Calculated properties

Formula	Space group	Theory	Remark	Total magnetic moment per atom [Bohr magnetons per atom]
Hg3 Tb1	#194	DFT-r2SCAN	4f moments left out	0.00
LiCa4B3N6	Im-3m	DFT-r2SCAN	-	0.00